Simulation summary

We ran binary-encounter-Bethe (BEB) theory on G0W0 levels//ωB97X-D3(BJ) on gaseous ReBr3 (name: rhenium tribromide) (remark: not checked against measurements) and found that its total electron ionization cross section at 10 eV is 0.187 Å², its total electron ionization cross section at 12 eV is 1.12 Å², its total electron ionization cross section at 15 eV is 4.38 Å², its total electron ionization cross section at 20 eV is 9.16 Å², its total electron ionization cross section at 30 eV is 14.7 Å² and its total electron ionization cross section at 50 eV is 18.2 Å². When Ru(cyclo[CCHCHCHCH]) adsorbed on Ru/Si-terminated CsCl-type RuSi(110) precovered with 14.4 Si per nm² (0.97 nm² cell) is calculated with rev-vdW-DF2 (remark: the surface itself rearranges; the layer rearranges into a higher form than its reference, and a lower one may exist; an adsorbed state may be short-lived), the sum of net atomic Bader charges over the adsorbate is -1.17 e, the work function shift upon adsorption is -0.46 eV and the wavenumber of the stiffest harmonic adsorbate mode is 3150 cm-1. We ran PBEsol on r2SCAN geometries on O on N's site (1.2 Å into the electrode from the electrode's outer plane that the polarization points towards; nearest its centre are O at 0.0 Å, Ti at 2.1 Å and Ti at 2.1 Å) in a stack of TiN(111)/orthorhombic Hf0.5Zr0.5O2/TiN(111) stack (remark: atoms' shifts narrowly missed their lab check; one small model of the interface; the stack's own moments are left out) and found that its initial-state O 1s XPS shift produced by the defect at a single atomic site 3.0 Å from its center is 0.01 eV and its initial-state O 1s XPS shift produced by the defect at a single atomic site 3.1 Å from its center is 0.05 eV. We ran transition-state theory on r2SCAN+rVV10 on the reaction O-Fe(C5H5)* + NH3 → O-Fe(NH2)* + CpH (co-reactant's ligand exchange; following O-H* + FeCp2 → O-Fe(C5H5)* + CpH; the grafted Fe is bonded to one O and one OH of the surface) on alpha-cristobalite SiO2 (101) surface, single silanol coverage 4.9 /nm² (1.63 nm² cell) (remark: this method missed its lab check on barriers; a lower path may exist; the products lie above the transition state) and found that its log rate (base 10, s⁻¹ per free site) with the gas at 1 Torr as the initial state, at 200 °C is -3.3, its log rate (base 10, s⁻¹ per free site) with the gas at 1 Torr as the initial state, at 300 °C is -2.3, its log rate (base 10, s⁻¹ per free site) with the gas at 1 Torr as the initial state, at 400 °C is -1.7, its log10 of the surface reaction rate constant in s⁻¹, starting from the adsorbed state, at 100 °C is -6.0, its log10 of the surface reaction rate constant in s⁻¹, starting from the adsorbed state, at 200 °C is -2.2 and its log10 of the surface reaction rate constant in s⁻¹, starting from the adsorbed state, at 300 °C is 0.4. When the reaction TaCl5 → TaCl4* + Cl* (dissociative adsorption) on uncovered Co(0001) surface (0.84 nm² cell) is calculated with rev-vdW-DF2//r2SCAN+rVV10 (remark: not checked against measurements), the adsorption energy prior to reaction, negative for binding is -2.66 eV, the reaction energy with the separated reactants as the zero of energy, to the product is -2.94 eV and the E_rxn at the most stable site found (product vs. separated reactants) is -3.16 eV. We ran PBEsol + Landauer transport on the Zn impurity in a Σ3 [1-10](112) symmetric tilt boundary of FCC Ir (substituting for Ir, 2.76 solute atoms per nm²) (remark: the same calculation in r2SCAN missed its lab check on pure metals' clean boundaries; may not be converged) and found that its solute-induced increase in specific grain boundary resistance is 0.208 fΩ m², its specific resistance is 0.771 fΩ m², its mean probability of electron backscattering at the interface is 60.8 % and its specific Landauer conductance (per unit area) is 0.7888 ×10¹⁵ S/m². When phosphorus outdiffusion at the palladium (111) surface (1.7 P atoms/nm², from its most stable site up to 2.15 Å deep to that on the surface) is calculated with r2SCAN+rVV10 on rescaled rev-vdW-DF2 geometries (remark: not checked against measurements), the ZPE-uncorrected overall barrier is 1.31 eV. We ran LC-ωPBE-D3(BJ)/SMD//B3LYP-D4 with no outer waters on the aqueous conversion of [Hf(C3H6NO3)(OH)3(H2O)] (distorted octahedral, singlet, ligand bound by 1 alcohol O and 1 carboxyl O, protonated at amine N) to [Hf(C3H6NO3)(OH)3(H2O)] (octahedral, singlet, ligand bound by 1 amine N and 1 carboxyl O, protonated at alcohol O) (ligand, in any protonation state: L-serinate) (remark: not checked against measurements) and found that its ΔG⦵ at 25 °C is -18.0 kJ mol⁻¹. We ran ωB97M-V/SMD//B3LYP-D4 on the first transition state in the aqueous cleavage of the Si-O bond of Si(OH)3-OSO2OH (a cluster model of SiO2 in sulfuric acid) by water (helped by NH3) (3 further explicit waters, etchant at 1 mol/L, associative path; at this point: Si-O forms) and found that its WBI of the Si–O bond to the leaving group is 0.58, its IAO atomic charge at the Si centre is 1.90 e, its q_IAO(leaving O) is -0.95 e and its forming-bond Si–O Wiberg index is 0.19. We ran transition-state theory on rev-vdW-DF2//r2SCAN+rVV10 on the ligand transfer F* + Ga(CH3)3 → CH3* + GaF(CH3)2, which hands CH3 to a top Al atom (originally bonded to 2 O and 2 F) on a-Al2O3 with an areal fluorine density of 7.2×10¹⁴ cm⁻² (1.11 nm² cell) (remark: r2SCAN+rVV10 missed its lab check on barriers; a higher saddle may lie on the way; one patch of a glass that a learned potential made; the products lie above the transition state; the saddle may be that of another motion; the surface is metastable, as it has a lower form; this method's largest rise lies between other states) and found that its lg(r/s⁻¹) per free surface site at 150 °C, starting from the gas at a pressure of 1 Torr is 3.6, its lg(r/s⁻¹) per free surface site at 250 °C, starting from the gas at a pressure of 1 Torr is 2.8, its lg(r/s⁻¹) per free surface site at 350 °C, starting from the gas at a pressure of 1 Torr is 2.3, its log10 of the surface reaction rate constant in s⁻¹ at 150 °C, from the adsorbed state is 11.4, its log10 of the surface reaction rate constant in s⁻¹ at 250 °C, from the adsorbed state is 11.6 and its log10 of the surface reaction rate constant in s⁻¹ at 350 °C, from the adsorbed state is 11.8. We ran rev-vdW-DF2 on the splitting of Ti(CH3)Cl3* into TiCl3* and CH3* on the Al3Ti(110) surface with aluminum as the outermost layer (remark: this method puts whole depositions too far uphill) and found that its reaction energy relative to isolated adsorbed species, without coadsorbate interactions is 0.39 eV. We ran r2SCAN-D4/SMD//B3LYP-D4 on the aqueous cleavage of the Hf-N bond of HfF3-NH2 (a cluster model of the oxidised surface of a nitride of Hf) by HCl (3 further explicit waters, etchant at 1 mol/L, its parts already together, a path on which the metal first binds the new group) (remark: this method missed its lab check; the metal has fewer neighbors than in many solids, so may react far more easily than its film; the metal may hold too few waters; ωB97M-V's barriers on metals are below measured ones) and found that its largest free energy barrier at 25 °C measured from the reactants or any preceding minimum is 44.9 kJ mol⁻¹ and its log10 of the pseudo-first-order Eyring rate constant per bond in s⁻¹ at 25 °C and 1 mol/L preassociated etchant is 4.9.